DFT results

Crystal, System, Method, Remark, Result
β-Si3N4(0001) with 6.0 NH2 and 6.0 NH per nm², "etch step (*N)2(*NH)Ge(NH2) + HCl(g) → (*N)2(*NH)GeCl + NH3(g) (HCl replacing NH2; Ge in place of the reacting Si atom), 1.50 nm² cell", r²SCAN+rVV10, the saddle covers only a later part of the step, Ge-Cl distance at the transition state (a bond that the reaction forms) 2.49 Å; N-H distance at the transition state (a bond that the reaction forms) 1.02 Å; chlorine–hydrogen separation in the transition state for the bond that breaks 2.60 Å; germanium–nitrogen separation in the transition state for the bond that breaks 2.60 Å
"Si0.5Ge0.5(100)-(2×1), with one H on each dimer atom", "reaction Ge-H* + BCl3 → Ge-Cl* + BHCl2, 1.22 nm² cell", r²SCAN+rVV10, one random arrangement of the alloy, Ge–Cl separation at the saddle point for the bond that forms 2.75 Å; B–H separation at the saddle point for the bond that forms 1.25 Å; Ge–H separation at the saddle point for the bond that breaks 1.92 Å; B–Cl separation at the saddle point for the bond that breaks 1.90 Å; lower bound on ν_imag of the transition state 148 1/cm; zero-point correction to the TS energy referenced to the separated reactants 0.04 eV
H-terminated Ge(111) (one H per surface Ge atom), "etch step (*Ge)3GeH + HCl(g) → (*Ge)3GeCl + H2(g) (HCl replacing H), simulation cell of 1.25 nm²", r²SCAN+rVV10, -, Ge-Cl distance at the transition state (a bond that the reaction forms) 2.86 Å; H-H distance at the transition state (a bond that the reaction forms) 0.85 Å; chlorine–hydrogen separation in the transition state for the bond that breaks 1.85 Å; germanium–hydrogen separation in the transition state for the bond that breaks 1.94 Å; transition-state imaginary frequency ν‡ (lower limit) 705 1/cm